Formula & System & Method & Remark & Result \\
\hline
bare zinc-blende ZnS(110) & O atom (bonded to H and C, and to Zn of the surface; donating an H bond to S) of intact adsorbed MeOH, adsorbed at an areal density of 0.82/nm² & r²SCAN ΔSCF on r²SCAN+rVV10 geometries & not checked against measurements & O 1s BE shift from O bonded to H and C in methanol vapor -0.25 eV; initial-state part of the O 1s shift (relative to O bonded to H and C in gaseous MeOH) 1.98 eV; final-state (screening) part of the O 1s shift (relative to O bonded to H and C in gaseous MeOH) -2.23 eV \\
bilayer of a-HfO$_2$ on top of a-InGaZnO$_4$ & O atom (bonded to 2 Ga at 1.81 to 1.82 Å with an angle of 110°; 3.7 Å from the defect's centre; 4.4 Å into the amorphous InGaZnO4 from the interface) at a Ga vacancy with added 2 H (charge -1; 4.0 Å into the amorphous InGaZnO4 from the interface) in a stack & r²SCAN ΔSCF on HSE06 geometries & atoms' shifts narrowly missed their lab check; one small model of the interface; includes a wider rearrangement of the stack; the passivant doesn't stay bonded at the defect & O 1s CLS vs. mean BE inside defect-free a-InGaZnO$_4$ -0.28 eV \\
corundum (Al$_2$O$_3$) & $\mathrm{Ag_{i}}$, charge +1, atom: O with 4 Al at 1.89 to 2.12 Å and 1 Ag at 2.18 Å, 2.2 Å from the defect & PBEsol ΔSCF on r²SCAN geometries & such values missed their lab check; metastable, as the same atoms form a lower defect & O 1s XPS chemical shift relative to the defect-free host 0.15 eV \\
bilayer of a-ZrO$_2$ on top of a-Al$_2$O$_3$ & O atom (bonded to 1 Al at 1.82 Å and 2 Zr at 2.09 to 2.11 Å; 2.4 Å from the defect's centre; at the interface) at an O vacancy (charge +1; spin moment 1 μB; 1.8 Å into the amorphous ZrO2 from the interface) in a stack & PBEsol ΔSCF on HSE06 geometries & atoms' shifts narrowly missed their lab check; one small model of the interface; the mean of any spin-split line & O 1s binding energy shift with respect to the same atom without the defect 0.58 eV \\
amorphous La2O3 on amorphous HfO2 & O atom (bonded to 4 La at 2.25 to 3.15 Å; 6.3 Å from the defect's centre; 4.9 Å into the amorphous La2O3 from the other interface) at an O vacancy (charge +2; 3.5 Å into the amorphous La2O3 from the interface) in a stack & r²SCAN ΔSCF on HSE06 geometries & atoms' shifts narrowly missed their lab check; one small model of the interface; includes a wider rearrangement of the stack & O 1s CLS vs. mean BE inside defect-free a-La$_2$O$_3$ -0.03 eV \\
a-GaZnO (Ga:Zn = 5:1) & O atom (neighbours Ga at 1.85 Å (which has 5 O), Ga at 1.90 Å (3 O), Zn at 1.97 Å (5 O); 3.24 Å from the defect) at an O vacancy (charge 0; the missing O was bonded to 3 Ga; nearest metals Ga at 1.5 Å, Ga at 1.7 Å, Ga at 2.9 Å, Ga at 3.0 Å and Zn at 3.5 Å) & HSE06 ΔSCF on r²SCAN geometries & not checked against measurements; a learned potential made the glass & O 1s core-level shift (CLS) from the mean O binding energy in the pristine film -0.69 eV \\
fluorinated ZnO(10$\bar{1}$0) surface of wurtzite, 11.9 F per nm² & O atom (bonded to H and C, and to Zn of the surface; donating an H bond to O) of intact adsorbed MeOH, adsorbed at an areal density of 0.75/nm² & r²SCAN ΔSCF on r²SCAN+rVV10 geometries & not checked against measurements; the surface is metastable, as it has a lower form & O 1s BE shift from O bonded to H and C in methanol vapor -0.09 eV; initial-state part of the O 1s shift (relative to O bonded to H and C in gaseous MeOH) 2.04 eV; final-state (screening) part of the O 1s shift (relative to O bonded to H and C in gaseous MeOH) -2.13 eV \\
diamond(100)-(2×1), with one H on each dimer atom & O atom (in OH; bonded to H, and to C of the surface) of reacted atomic O (turned into OH (with H from the slab, on C)), adsorbed at an areal density of 0.99/nm² & HSE06 ΔSCF on r²SCAN+rVV10 geometries & not checked against measurements; other products may be lower & O 1s chemical shift referenced to the oxygen atom bonded to 2 H in the free H$_2$O molecule -3.24 eV \\